Calculated properties

Calculations on the reaction RuS₂(g) + e⁻ → RuS⁻(g) + S(g) with ωB97M-V//ωB97X-D3(BJ) (remark: not checked against measurements; unsure, as CCSD(T) disagrees; a ground state's spin is unsure) yield a thermochemical threshold energy at 0 K of 1.75 eV.